Relaxed structures from a DFT study of interstitial O near the interface of SiO2 on 4H-SiC(1-100)

They can include metastable forms and reference structures, such as a clean host or a free molecule. Learned potentials proposed many of the starting structures, and made any amorphous part.

A periodic cell (C80H4O70Si112, charge +1, net moment 1 μB), relaxed in r2SCAN:
266
Lattice="12.3112 0 0 0 10.0772 0 -0.1149 0.7693 25.09" pbc="T T T"
Si 10.893 5.049 0.037
C 7.792 6.98 0.114
C 4.643 7.162 0.146
Si 4.543 5.243 0.161
C 1.504 7.157 0.237
H 3.056 10.015 0.169
Si 1.506 5.264 0.316
C 10.738 6.933 0.289
C 9.196 4.342 0.478
C 6.117 4.548 1.014
Si -0.004 2.622 1.145
Si 9.206 2.589 1.079
Si 6.12 2.666 1.119
Si 3.045 2.761 1.114
C 12.294 4.511 1.149
Si 3.077 7.75 1.134
Si 6.178 7.755 1.086
C 3.057 4.656 1.187
Si 12.29 7.744 1.18
C 3.063 9.615 1.192
C 6.195 9.633 1.156
C 9.21 9.559 1.179
C 12.242 9.615 1.184
Si 9.22 7.658 1.274
O 9.012 5.174 1.632
Si 1.515 0.178 2.041
Si 4.61 0.19 2.025
C 1.54 2.071 2.022
C 4.576 2.087 1.995
C 7.677 2.094 2.044
C 10.739 2.078 2.047
Si 7.689 0.175 2.091
Si 10.734 0.165 2.095
Si 3.064 5.243 2.947
Si 6.157 5.213 2.867
Si 12.27 5.201 2.935
C 3.071 7.133 2.917
C 6.181 7.115 2.868
C 12.279 7.102 2.937
C 9.226 7.185 3.077
Si 9.196 5.326 3.219
Si 1.525 2.709 3.811
Si 4.59 2.712 3.794
Si 7.681 2.711 3.832
Si 10.742 2.702 3.832
C 1.514 4.6 3.827
C 4.614 4.603 3.795
Si 1.525 7.745 3.826
Si 4.616 7.751 3.796
C 1.513 9.633 3.82
C 4.612 9.639 3.806
C 7.643 4.597 3.887
C 10.755 4.593 3.874
Si 7.66 7.781 3.873
Si 10.781 7.78 3.893
C 7.675 9.654 3.86
C 10.761 9.652 3.866
Si -0.008 0.203 4.734
Si 3.061 0.187 4.703
Si 6.13 0.205 4.722
C -0.018 2.095 4.707
C 3.058 2.085 4.694
C 6.129 2.093 4.689
C 9.215 2.088 4.728
Si 9.218 0.198 4.752
Si 1.514 5.229 5.617
Si 4.601 5.23 5.588
C 1.519 7.124 5.607
C 4.61 7.127 5.579
C 7.669 7.129 5.628
C 10.767 7.127 5.644
Si 7.644 5.233 5.656
Si 10.768 5.233 5.656
Si -0.023 2.714 6.495
Si 3.053 2.711 6.475
Si 6.132 2.712 6.472
Si 9.219 2.717 6.51
C -0.019 4.602 6.525
C 3.061 4.602 6.492
C 6.112 4.597 6.502
C 9.215 4.609 6.513
Si 3.067 7.747 6.49
Si -0.012 7.754 6.528
Si 6.134 7.758 6.501
Si 9.218 7.755 6.521
C -0.017 9.642 6.505
C 3.057 9.637 6.481
C 6.138 9.644 6.489
C 9.223 9.642 6.515
C 4.595 2.085 7.335
C 1.509 2.087 7.364
C 7.672 2.091 7.364
C 10.761 2.099 7.406
Si 1.519 10.271 7.388
Si 4.595 10.269 7.368
Si 7.678 10.275 7.388
Si 10.762 10.277 7.411
Si -0.034 5.236 8.309
Si 3.062 5.231 8.292
Si 6.12 5.234 8.267
Si 9.216 5.24 8.296
C -0.025 7.129 8.306
C 3.068 7.125 8.275
C 6.147 7.127 8.263
C 9.219 7.132 8.29
Si 1.497 2.707 9.141
Si 4.599 2.714 9.096
Si 7.669 2.719 9.141
C 7.66 4.606 9.119
C 4.602 9.626 9.132
Si 10.76 2.724 9.203
C 1.503 4.596 9.165
C 4.609 4.602 9.186
C 10.738 4.616 9.231
Si 4.624 7.742 9.16
Si 1.525 7.753 9.172
Si 7.68 7.759 9.171
Si 10.741 7.76 9.204
C 1.512 9.639 9.164
C 7.686 9.645 9.156
C 10.764 9.649 9.185
C 3.06 2.057 9.928
C 6.115 2.081 9.974
C 9.203 2.092 10.035
Si 3.068 10.237 10.024
Si 6.134 10.274 10.011
C -0.006 2.107 10.118
Si -0.015 10.281 10.096
Si 9.223 10.285 10.061
Si 1.495 5.245 10.935
Si 7.651 5.246 10.87
C 1.528 7.136 10.947
C 4.667 7.122 10.942
Si 4.65 5.229 11.003
Si 10.726 5.269 11.042
C 7.686 7.144 10.95
C 10.72 7.161 11.008
Si 3.043 2.71 11.629
Si 6.072 2.686 11.733
Si 9.215 2.697 11.813
C 3.04 4.597 11.765
C 9.126 4.574 11.798
Si 3.116 7.708 11.795
Si -0.022 7.774 11.826
Si 6.177 7.811 11.843
C 3.081 9.579 11.805
C 6.142 9.684 11.776
C 9.226 9.704 11.848
Si -0.007 2.766 11.941
C 6.21 4.559 11.877
C -0.034 4.66 11.937
Si 9.182 7.828 11.889
C -0.014 9.637 11.887
C 4.521 2.098 12.609
C 7.609 2.125 12.649
C 1.617 2.059 12.661
C 10.742 2.098 12.727
Si 1.571 10.232 12.694
Si 4.596 10.285 12.67
Si 7.654 10.336 12.69
Si 10.767 10.303 12.797
O 8.698 4.951 13.17
O 3.29 6.936 13.248
O 12.248 7.113 13.327
Si 7.154 4.457 13.549
Si 2.997 5.345 13.474
O 6.382 7.493 13.468
O 8.978 7.566 13.517
Si 0.09 5.513 13.624
H 10.676 2.486 13.754
O 7.309 2.841 13.902
O 2.125 2.528 13.963
Si 3.769 2.781 14.146
H 4.629 9.824 14.074
O 1.568 5.256 14.214
O 1.715 9.716 14.218
O 7.612 9.719 14.201
O 4.01 4.409 14.345
Si 7.655 8.088 14.341
O 10.826 9.834 14.364
O 11.377 5.071 14.785
O 6.644 5.128 14.892
O 4.197 2.085 15.514
O 2.787 7.756 15.749
Si 1.75 9.009 15.665
O 7.641 7.795 15.93
Si 11.183 9.417 15.892
O 0.229 8.525 15.968
Si 11.312 4.693 16.355
Si 6.09 5.176 16.409
O 10.981 3.111 16.475
O 5.058 6.428 16.481
O 9.947 8.677 16.587
O 2.263 10.129 16.732
O 11.498 0.625 16.803
Si 4.178 2.854 16.941
Si 3.965 7.541 16.853
O 5.467 3.8 16.987
O 10.097 5.497 17.033
O 2.934 3.878 17.101
O 0.423 4.946 17.13
O 4.594 9.041 17.141
Si 8.5 8.357 17.222
O 7.392 5.291 17.313
Si 11.675 2.043 17.473
O 0.912 2.438 17.711
Si 3.545 10.174 17.732
Si 1.505 3.943 17.831
O 7.759 9.654 17.91
O 4.14 1.591 17.963
Si 8.8 5.564 17.995
O 3.206 7.112 18.229
O 8.682 7.169 18.345
O 11.015 2.135 18.941
O 8.954 4.387 19.122
O 3.082 9.619 19.188
O 1.76 4.347 19.376
Si 7.992 10.241 19.431
Si 3.259 8.046 19.553
O 9.56 9.81 19.592
O 7.877 1.819 19.689
Si 8.549 3.259 20.243
O 4.741 7.85 20.155
O 11.649 8.149 20.356
O 6.962 9.395 20.415
Si 11.242 2.161 20.542
O 2.033 7.612 20.488
Si 10.63 9.376 20.713
Si 1.17 4.331 20.875
O 0.162 3.076 21.039
O 6.951 6.751 21.033
Si 6.082 8.13 20.99
O 9.854 2.792 21.094
O 0.351 5.728 21.093
Si 0.565 7.336 21.083
O 11.481 10.714 21.066
O 7.698 4.188 21.312
O 2.416 4.126 21.932
O 9.606 8.934 21.892
Si 7.665 5.66 21.997
O 9.124 6.362 22.389
O 5.552 8.327 22.512
O 0.566 7.896 22.598
Si 9.306 7.854 23.002
O 2.96 8.88 23.095
Si 2.743 4.481 23.473
O 6.956 5.543 23.459
Si 1.429 8.762 23.635
Si 4.503 8.887 23.589
O 4.085 5.399 23.744
H 11.189 5.591 23.734
O 0.828 10.29 23.697
O 4.954 10.462 23.742
O 7.638 0.782 23.83
O 10.531 0.741 23.866
O 1.47 5.403 23.906
O 7.992 8.282 23.92
O 10.535 8.149 24.044
Si 12.003 1 24.547
Si 6.183 1.073 24.537
Si 9.084 1.03 24.555
O 2.865 3.239 24.559
O 9.102 2.638 24.723
O 6.004 2.688 24.731
O -0.107 2.624 24.751
Si 7.427 5.844 24.994

A periodic cell (C80H4O70Si112, charge +1, net moment 1 μB), relaxed in r2SCAN:
266
Lattice="12.3112 0 0 0 10.0772 0 -0.1149 0.7693 25.09" pbc="T T T"
C 7.829 6.959 0.097
C 4.639 7.133 0.143
C 1.497 7.159 0.237
H 3.064 10.018 0.172
Si 1.471 5.264 0.314
C 10.739 6.996 0.338
Si 10.737 5.098 0.353
C 6.072 4.373 0.503
Si 6.099 2.584 1.04
Si 3.043 2.777 1.1
C 9.134 4.514 1.131
Si 3.078 7.744 1.136
Si -0.006 2.638 1.168
Si 9.185 2.669 1.233
C 12.295 4.529 1.193
C 3.071 4.667 1.155
Si 6.158 7.673 1.151
Si 9.21 7.763 1.223
Si 12.299 7.764 1.197
C 3.066 9.614 1.194
C 6.195 9.579 1.175
C 9.206 9.636 1.187
C 12.25 9.632 1.198
O 6.206 5.27 1.623
Si 4.609 0.186 2.035
C 1.547 2.086 2.029
C 4.572 2.098 1.993
Si 1.521 0.191 2.05
Si 7.671 0.178 2.111
Si 10.741 0.18 2.113
C 7.624 2.086 2.07
C 10.749 2.072 2.079
Si 9.164 5.217 2.929
Si 3.079 5.264 2.938
C 12.288 7.106 2.947
C 3.079 7.151 2.93
Si 12.286 5.204 2.963
C 9.196 7.117 2.954
C 6.156 7.225 3.032
Si 6.136 5.364 3.232
Si 1.528 2.72 3.82
Si 4.591 2.719 3.808
Si 10.75 2.714 3.846
C 1.532 4.61 3.835
C 10.726 4.603 3.824
Si 1.526 7.756 3.837
C 1.514 9.644 3.83
C 4.595 9.681 3.832
Si 7.652 2.716 3.852
C 4.581 4.614 3.875
C 7.678 4.607 3.905
Si 10.756 7.743 3.857
Si 4.589 7.811 3.86
Si 7.689 7.8 3.895
C 10.747 9.629 3.867
C 7.696 9.667 3.88
Si -0.017 0.197 4.738
Si 3.05 0.213 4.723
Si 6.134 0.212 4.739
C -0.017 2.095 4.716
C 3.054 2.104 4.709
C 6.12 2.099 4.713
C 9.213 2.102 4.733
Si 9.226 0.212 4.764
Si 1.516 5.238 5.627
Si 10.745 5.236 5.618
C 1.52 7.133 5.617
C 4.595 7.142 5.622
C 7.692 7.137 5.644
C 10.752 7.127 5.623
Si 4.573 5.243 5.656
Si 7.699 5.242 5.675
Si -0.025 2.72 6.5
Si 3.049 2.72 6.493
Si 6.132 2.724 6.49
Si 9.222 2.721 6.52
C 3.046 4.609 6.531
C 6.129 4.614 6.506
C 9.233 4.608 6.534
C 12.28 4.609 6.507
Si -0.021 7.756 6.521
Si 3.057 7.761 6.519
Si 6.142 7.764 6.515
Si 9.227 7.764 6.533
C -0.02 9.644 6.51
C 3.053 9.65 6.496
C 6.14 9.65 6.502
C 9.227 9.652 6.526
C 4.595 2.095 7.347
C 1.504 2.094 7.373
C 7.674 2.098 7.374
C 10.763 2.102 7.414
Si 1.514 10.278 7.398
Si 4.595 10.277 7.38
Si 7.682 10.281 7.398
Si 10.764 10.283 7.421
Si -0.039 5.24 8.303
Si 3.056 5.238 8.317
Si 6.131 5.241 8.277
Si 9.227 5.244 8.309
C -0.028 7.133 8.302
C 3.066 7.133 8.296
C 6.153 7.133 8.275
C 9.226 7.137 8.299
Si 1.495 2.712 9.15
Si 4.601 2.719 9.107
C 7.668 4.611 9.129
C 4.604 9.631 9.143
Si 7.674 2.723 9.151
Si 10.763 2.728 9.212
C 1.497 4.601 9.17
C 4.614 4.608 9.194
C 10.743 4.619 9.239
Si 4.628 7.748 9.171
Si 1.52 7.759 9.179
Si 7.687 7.764 9.181
Si 10.745 7.764 9.212
C 1.51 9.644 9.172
C 7.689 9.649 9.165
C 10.767 9.653 9.194
C 3.06 2.061 9.933
C 6.119 2.085 9.982
C 9.207 2.095 10.044
Si 3.068 10.241 10.032
Si 6.137 10.278 10.02
C -0.005 2.111 10.127
Si -0.013 10.286 10.104
Si 9.225 10.289 10.068
Si 1.496 5.248 10.937
Si 7.658 5.248 10.88
Si 4.657 5.232 11.012
Si 10.732 5.271 11.047
C 1.529 7.139 10.951
C 4.672 7.126 10.951
C 7.691 7.146 10.958
C 10.726 7.164 11.014
Si 3.045 2.712 11.634
Si 6.077 2.687 11.74
Si 9.22 2.698 11.823
C 3.043 4.6 11.767
C 9.133 4.575 11.807
Si 3.119 7.71 11.8
Si -0.017 7.78 11.83
C 3.082 9.581 11.813
C 6.146 9.685 11.785
Si -0.004 2.767 11.948
C 6.216 4.561 11.886
C -0.026 4.661 11.934
Si 6.182 7.812 11.851
Si 9.188 7.829 11.893
C -0.009 9.64 11.893
C 9.228 9.705 11.851
C 4.524 2.099 12.61
C 1.62 2.062 12.668
C 7.613 2.124 12.657
C 10.747 2.097 12.736
Si 1.574 10.236 12.705
Si 4.599 10.286 12.676
Si 7.658 10.334 12.699
Si 10.769 10.3 12.797
O 8.703 4.949 13.179
O 3.293 6.936 13.251
O -0.05 7.118 13.328
Si 3.002 5.344 13.477
O 6.39 7.489 13.475
O 8.987 7.562 13.519
Si 7.16 4.454 13.557
Si 0.103 5.516 13.609
H 10.68 2.482 13.764
O 7.312 2.839 13.911
O 2.13 2.533 13.968
Si 3.775 2.78 14.147
H 4.632 9.826 14.08
O 1.573 5.256 14.215
O 1.717 9.729 14.234
O 7.619 9.712 14.209
O 4.019 4.408 14.344
Si 7.666 8.08 14.346
O 10.817 9.802 14.353
O 11.369 5.058 14.739
O 6.656 5.122 14.903
O 4.208 2.073 15.507
O 2.793 7.752 15.742
Si 1.75 8.999 15.672
O 7.663 7.773 15.932
Si 11.192 9.392 15.877
O 0.232 8.492 15.956
Si 11.304 4.68 16.305
O 10.987 3.096 16.416
Si 6.084 5.17 16.412
O 5.06 6.426 16.467
O 9.96 8.679 16.604
O 11.546 0.616 16.744
Si 3.973 7.542 16.844
O 2.252 10.102 16.764
Si 4.171 2.846 16.931
O 5.455 3.796 16.989
O 10.075 5.483 16.951
O 2.921 3.868 17.053
O 0.408 4.946 17.085
O 4.601 9.043 17.127
Si 8.518 8.322 17.231
O 7.37 5.286 17.337
Si 11.676 2.034 17.421
O 0.899 2.451 17.71
Si 3.552 10.163 17.741
Si 1.497 3.956 17.79
O 7.754 9.597 17.933
O 4.125 1.59 17.961
Si 8.812 5.526 17.957
O 3.221 7.11 18.223
O 8.717 7.125 18.343
O 10.97 2.093 18.866
O 9.017 4.303 19.023
O 3.138 9.602 19.21
O 1.772 4.396 19.321
Si 8 10.19 19.447
Si 3.3 8.023 19.56
O 9.57 9.771 19.599
O 7.875 1.773 19.666
O 4.787 7.794 20.145
Si 8.589 3.208 20.171
O 11.672 8.149 20.337
Si 11.253 2.136 20.457
O 2.067 7.598 20.494
O 6.993 9.34 20.456
Si 10.678 9.39 20.701
Si 1.142 4.347 20.801
O 0.14 3.095 20.912
O 9.867 2.72 21.047
Si 6.109 8.067 21.018
O 11.572 10.713 20.981
O 0.34 5.74 21.055
O 6.981 6.698 21.11
Si 0.585 7.341 21.066
O 7.807 4.206 21.215
O 2.328 4.082 21.899
Si 7.927 5.661 21.92
O 9.72 9.079 21.968
O 9.345 6.508 22.105
O 5.536 8.238 22.527
O 0.581 7.895 22.583
Si 9.419 7.889 22.963
O 2.955 8.887 23.11
Si 2.621 4.475 23.426
O 7.613 5.392 23.483
O 3.899 5.497 23.558
Si 1.419 8.768 23.635
Si 4.501 8.846 23.59
O 0.804 10.292 23.698
O 4.997 10.399 23.71
O 7.689 0.796 23.856
O 10.524 0.853 23.904
O 1.336 5.349 23.921
O 8.054 8.198 23.877
H 10.653 5.472 24.021
O 10.617 8.106 24.061
Si 6.205 0.984 24.538
O 2.872 3.271 24.536
Si 12.013 1.031 24.567
Si 9.092 1.176 24.597
O 5.964 2.579 24.689
O -0.077 2.65 24.773
O 9.064 2.795 24.819
Si 7.589 5.81 25.042
Si 4.36 5.998 25.056

A periodic cell (C80H4O70Si112), relaxed in r2SCAN:
266
Lattice="12.3112 0 0 0 10.0772 0 -0.1149 0.7693 25.09" pbc="T T T"
Si 4.53 5.243 0.147
C 4.616 7.154 0.148
C 7.78 6.951 0.211
C 1.483 7.144 0.238
H 3.04 10 0.17
Si 1.439 5.258 0.308
C 10.714 6.915 0.458
Si 10.538 5.07 0.608
Si 9.207 2.686 0.943
C 6.135 4.534 0.978
Si 6.185 7.726 1.044
Si 12.278 2.599 1.133
Si 6.121 2.657 1.093
Si 3.03 2.752 1.107
Si 3.062 7.731 1.123
C 12.237 4.494 1.151
C 3.026 4.647 1.173
Si 12.272 7.712 1.194
C 9.179 9.523 1.223
C 3.05 9.599 1.193
C 6.181 9.621 1.154
C 12.236 9.591 1.212
Si 9.195 7.651 1.26
O 9.426 4.673 1.824
Si 1.506 0.163 2.041
Si 4.605 0.176 2.01
C 1.527 2.06 2.012
C 4.571 2.077 1.975
C 7.691 2.125 1.994
C 10.711 2.088 2.023
Si 7.683 0.189 2.071
Si 10.711 0.166 2.085
Si 6.174 5.207 2.84
Si 3.071 5.232 2.935
C 3.074 7.121 2.916
C 6.183 7.106 2.852
Si 12.295 5.187 2.981
C -0.01 7.088 2.965
C 9.238 7.127 3.059
Si 9.255 5.295 3.288
Si 1.53 2.692 3.802
Si 4.599 2.701 3.773
Si 7.694 2.711 3.793
Si 10.75 2.703 3.822
C 1.539 4.583 3.839
C 4.628 4.592 3.777
Si 1.537 7.736 3.83
Si 4.627 7.739 3.777
Si 7.672 7.762 3.843
C 1.52 9.623 3.827
C 4.615 9.63 3.8
C 7.679 9.647 3.848
C 7.658 4.598 3.873
Si 10.787 7.758 3.884
C 10.759 9.639 3.864
C 10.815 4.59 3.98
Si -0.006 0.189 4.727
Si 3.07 0.176 4.695
Si 6.138 0.195 4.705
Si 9.22 0.192 4.739
C -0.011 2.081 4.704
C 3.069 2.075 4.686
C 6.143 2.086 4.668
C 9.219 2.085 4.717
Si 1.533 5.221 5.626
Si 4.616 5.223 5.571
Si 7.657 5.231 5.645
C 1.533 7.116 5.617
C 4.621 7.12 5.571
C 7.681 7.127 5.617
Si 10.804 5.23 5.704
C 10.778 7.125 5.654
Si -0.011 2.707 6.489
Si 3.066 2.703 6.463
Si 6.146 2.704 6.451
Si 9.227 2.714 6.497
C 3.082 4.594 6.491
C 6.126 4.591 6.492
C 9.225 4.606 6.522
Si 3.082 7.74 6.485
Si 0 7.75 6.527
Si 6.146 7.752 6.487
Si 9.227 7.753 6.514
C -0.007 9.637 6.506
C 3.068 9.629 6.48
C 6.146 9.639 6.483
C 9.229 9.64 6.511
C 0.013 4.595 6.56
C 4.61 2.079 7.326
C 1.523 2.08 7.36
C 7.681 2.087 7.358
C 10.77 2.095 7.401
Si 1.531 10.265 7.38
Si 4.607 10.262 7.358
Si 7.686 10.27 7.377
Si 10.77 10.273 7.401
Si -0.012 5.231 8.323
Si 3.078 5.225 8.288
Si 6.133 5.229 8.256
Si 9.225 5.235 8.296
C -0.013 7.124 8.312
C 3.082 7.12 8.277
C 6.159 7.122 8.258
C 9.228 7.129 8.289
Si 1.511 2.702 9.134
Si 4.613 2.708 9.084
Si 7.68 2.714 9.131
C 7.669 4.602 9.12
C 4.614 9.621 9.128
Si 10.77 2.72 9.195
C 1.523 4.591 9.175
C 4.624 4.597 9.184
C 10.749 4.612 9.235
Si 1.538 7.749 9.169
Si 4.638 7.737 9.154
Si 7.69 7.756 9.166
Si 10.751 7.756 9.2
C 1.523 9.635 9.162
C 7.695 9.641 9.152
C 10.773 9.645 9.181
C 3.075 2.053 9.922
C 6.127 2.077 9.97
C 9.213 2.088 10.031
Si 3.081 10.233 10.015
Si 6.145 10.27 10.004
C 0.006 2.104 10.113
Si -0.006 10.277 10.085
Si 9.232 10.281 10.053
Si 1.51 5.241 10.936
Si 7.661 5.243 10.867
C 1.54 7.133 10.948
C 4.68 7.119 10.941
Si 4.664 5.226 10.998
Si 10.736 5.265 11.04
C 7.696 7.141 10.951
C 10.729 7.158 11.009
Si 3.057 2.707 11.621
Si 6.084 2.684 11.725
Si 9.225 2.695 11.806
C 3.055 4.594 11.766
C 9.136 4.572 11.798
Si 3.129 7.705 11.791
Si -0.012 7.77 11.823
Si 6.188 7.808 11.842
C 3.093 9.576 11.798
C 6.153 9.682 11.773
C 9.235 9.702 11.843
Si 0.004 2.762 11.932
C 6.221 4.557 11.877
C -0.022 4.656 11.937
Si 9.192 7.825 11.887
C -0.006 9.634 11.879
C 4.533 2.096 12.605
C 7.62 2.124 12.644
C 1.629 2.057 12.651
C 10.753 2.095 12.72
Si 1.58 10.232 12.676
Si 4.606 10.283 12.663
Si 7.664 10.336 12.682
Si 10.777 10.301 12.789
O 8.707 4.949 13.171
O 3.301 6.934 13.247
O -0.055 7.109 13.326
Si 7.163 4.453 13.546
Si 3.007 5.343 13.471
O 6.394 7.498 13.472
O 8.987 7.57 13.52
Si 0.099 5.509 13.622
H 10.687 2.483 13.747
O 7.321 2.838 13.9
O 2.137 2.521 13.957
Si 3.781 2.779 14.139
H 4.636 9.824 14.068
O 1.578 5.255 14.213
O 1.713 9.712 14.198
O 7.623 9.726 14.198
O 4.019 4.408 14.345
Si 7.666 8.096 14.344
O 10.832 9.833 14.359
O 11.385 5.066 14.785
O 6.652 5.123 14.892
O 4.212 2.093 15.511
Si 1.754 9.021 15.649
O 2.794 7.774 15.739
O 7.652 7.818 15.937
Si 11.19 9.423 15.888
O 0.237 8.532 15.964
Si 11.304 4.693 16.357
Si 6.089 5.191 16.404
O 10.97 3.113 16.486
O 5.068 6.452 16.458
O 9.96 8.682 16.592
O 2.266 10.161 16.692
O 11.506 0.633 16.791
Si 3.973 7.561 16.843
Si 4.169 2.868 16.935
O 5.448 3.827 16.993
O 10.084 5.496 17.026
O 2.91 3.873 17.082
O 0.411 4.95 17.134
O 4.589 9.065 17.136
Si 8.514 8.368 17.235
O 7.384 5.307 17.316
Si 11.656 2.043 17.488
O 0.889 2.447 17.742
Si 3.528 10.194 17.716
Si 1.493 3.949 17.838
O 7.798 9.667 17.941
O 4.128 1.607 17.96
Si 8.794 5.569 18.001
O 3.219 7.12 18.214
O 8.692 7.174 18.348
O 10.975 2.102 18.946
O 8.941 4.393 19.125
O 3.019 9.632 19.15
O 1.767 4.363 19.373
Si 3.237 8.066 19.534
Si 7.988 10.247 19.476
O 7.866 1.829 19.698
O 9.528 9.789 19.719
O 4.712 7.933 20.145
Si 8.519 3.276 20.258
O 11.675 8.18 20.32
O 6.934 9.423 20.438
Si 11.213 2.165 20.549
O 2.03 7.59 20.459
Si 10.65 9.365 20.795
Si 1.151 4.346 20.867
O 6.874 6.749 20.939
O 0.136 3.095 21.001
Si 6.054 8.151 20.994
O 11.473 0.659 21.103
O 9.832 2.814 21.101
O 0.328 5.739 21.07
Si 0.562 7.345 21.064
O 7.635 4.197 21.299
O 2.384 4.13 21.93
Si 7.598 5.701 21.945
O 9.77 8.858 22.04
O 9.085 6.352 22.23
O 5.546 8.317 22.521
O 0.577 7.913 22.565
Si 9.41 7.706 23.079
O 2.949 8.863 23.09
O 6.861 5.689 23.398
Si 2.696 4.48 23.479
Si 1.419 8.747 23.642
Si 4.487 8.872 23.599
O 4.032 5.405 23.733
O 0.827 10.275 23.71
O 4.927 10.451 23.743
H 9.275 4.524 23.756
O 7.61 10.758 23.833
O 1.398 5.373 23.904
O 10.523 10.611 23.93
O 8.139 8.231 23.977
O 10.699 7.568 24.076
Si 6.171 1.044 24.535
O 2.838 3.231 24.549
Si 9.059 0.876 24.583
Si 11.982 0.942 24.575
O 9.117 2.455 24.748
O 12.156 2.575 24.744
O 6.009 2.666 24.706
C 9.134 4.92 24.753
Si 7.463 5.845 24.933
